Computed values

- rhombohedral intermetallic Rh4Co (space group R-3m): PBEsol+DMFT largest local d moment surviving at long times in the paramagnet 0.943 Bohr magnetons, largest equal-time local magnetic moment of any d shell 1.734 Bohr magnetons, QP mass enhancement 1.661